Computed values

At the B3LYP-D4/C-PCM with no outer waters level, [Co(C₂H₅O₇P₂)(H₂O)₃]⁰(aq) (octahedral, quintet, ligand bound by 1 alcohol O and 2 phosphoryl O, protonated at phosphoryl O ×2; ligand, in any protonation state: 1-hydroxyethane-1,1-diphosphonate) (remark: a ligand is largely a radical, so the oxidation state is only formal) shows a bond length between cobalt and the ligand's alcohol O of 2.074 Å, a r_min(Co–O_phosphoryl) of 2.090 Å, a longest bond length from Co to the ligand's phosphoryl O of 2.097 Å, a shortest cobalt–water bond length of 2.112 Å and a longest Co–water bond distance of 2.117 Å.